Task: estimate the r2SCAN result for orthorhombic RhLa$_5$Ge$_2$ [#55].
Answer: magnetic moment per atom 0.10 μB per atom